Computed values

| Compound | Symmetry | Case | Method | Elastic strain energy [meV atom⁻¹] | Uniaxial stress (tension positive) [GPa] |
|---|---|---|---|---|---|
| ordered TiTa₀.₅Nb₀.₅Co₆ | #123 | -1.6% uniaxial strain parallel to [100] | SevenNet-0 (machine-learned potential) | 0.762 | -1.243 |